With r2SCAN, we obtain for the (11-20) face of BiGaO₆Te (P312, #149) (a half layer of O termination above a half layer of O and O) a tensile surface stress averaged over directions of -0.1 N/m. With r2SCAN+rVV10, we obtain for the (100) face of Hg₃S₄Zn (P-43m, #215) (a half layer of Hg termination above 2 S, from the bulk band edges) an ionization energy of 5.64 eV. Calculations on Ag vacancy in AgCuCdSiSe4 (I-4) with HSE06 yield a transition level above valence band (0/-1) of 0.07 eV and a transition level below conduction band (0/-1) of 1.30 eV. With r2SCAN+rVV10 with HSE06 band edges, we obtain for an indium vacancy (V_In) in Bi₄In₂S₉ (P-3c1, #165) (under the most favorable growth conditions for the defect) a formation energy with Fermi level in mid gap of 0.62 eV.